rev-vdW-DF2 run on Si₃H₈* → SiH₃SiHSiH₃* + H* on the Ni-terminated (100) surface of δ-Ni₂Si (b < a < c setting) with 5.7 CO/nm² preadsorbed, 1.05 nm² cell finished: Si-H distance in the transition state (breaking bond) = 1.74 Å, magnitude of the transition state's imaginary frequency (rigid slab) = 97 cm-1, net Bader charge on the adsorbate in the transition state = 0.14 e, zero-point correction to the forward barrier = -0.02 eV